First-principles data

We ran r2SCAN+rVV10 on monoclinic Ta₄Pd₃Te₁₆ [C2/m, No. 12] and found that its elastic constant (C46) is -10.8 GPa.
We ran r2SCAN+rVV10 on orthorhombic LuSBr [Pmmn, No. 59] and found that its elastic constant (C44) is 13.4 GPa, its elastic constant (C55) is 14.6 GPa and its elastic constant (C66) is 28.6 GPa.
When monoclinic C₁₆H₁₄MnN₈ [P2₁/c, No. 14] is calculated with r2SCAN+rVV10, the elastic constant (C11) is 12.4 GPa, the elastic constant (C12) is 11.8 GPa, the elastic constant (C13) is 4.5 GPa, the elastic constant (C22) is 18.9 GPa, the elastic constant (C23) is 6.8 GPa and the elastic constant (C33) is 23.8 GPa.
We ran r²SCAN on orthorhombic ScNbCo₂Bi₂ [Pmn2₁, No. 31] and found that its elastic constant (C11) is 211 GPa, its elastic constant (C12) is 98.0 GPa, its elastic constant (C13) is 66.1 GPa, its elastic constant (C22) is 209 GPa, its elastic constant (C23) is 68.0 GPa and its elastic constant (C33) is 243 GPa.
When tetragonal Nd₂O₂Te [I4/mmm, No. 139] is calculated with r²SCAN, the elastic constant (C11) is 173 GPa, the elastic constant (C12) is 42.8 GPa, the elastic constant (C13) is 41.4 GPa, the elastic constant (C33) is 119 GPa, the elastic constant (C44) is 22.4 GPa and the elastic constant (C66) is 55.1 GPa.
We ran r²SCAN on double perovskite Rb₂KScF₆ [Fm3̄m, No. 225] and found that its elastic constant (C11) is 89.8 GPa, its elastic constant (C12) is 14.3 GPa and its elastic constant (C44) is 8.6 GPa.
When orthorhombic CsMn₂V₂O₇Cl [Pma2, No. 28] is calculated with r2SCAN+U, the elastic constant (C44) is 7.0 GPa, the elastic constant (C55) is 17.5 GPa and the elastic constant (C66) is 24.4 GPa.
We ran r²SCAN on Y2ReB6 [Pbam] and found that its elastic constant (C44) is 199 GPa, its elastic constant (C55) is 204 GPa and its elastic constant (C66) is 198 GPa.
We ran r²SCAN on orthorhombic RhZnGa [Pmmm, No. 47] and found that its elastic constant (C44) is 19.9 GPa, its elastic constant (C55) is 60.9 GPa and its elastic constant (C66) is 77.1 GPa.
When tetragonal HfTaAl₆ [P4/mmm, No. 123] is calculated with r²SCAN, the elastic constant (C11) is 239 GPa, the elastic constant (C12) is 97.9 GPa, the elastic constant (C13) is 53.0 GPa, the elastic constant (C33) is 264 GPa, the elastic constant (C44) is 112 GPa and the elastic constant (C66) is 146 GPa.
When tetragonal BaMgPt₂Ga [I4̄m2, No. 119] is calculated with r²SCAN, the elastic constant (C11) is 110 GPa, the elastic constant (C12) is 54.4 GPa, the elastic constant (C13) is 71.4 GPa, the elastic constant (C33) is 115 GPa, the elastic constant (C44) is 30.7 GPa and the elastic constant (C66) is 19.7 GPa.
We ran r²SCAN on hexagonal HoPdSn [P6̄2m, No. 189] and found that its elastic constant (C11) is 172 GPa, its elastic constant (C12) is 67.7 GPa, its elastic constant (C13) is 84.7 GPa, its elastic constant (C33) is 137 GPa and its elastic constant (C44) is 59.9 GPa.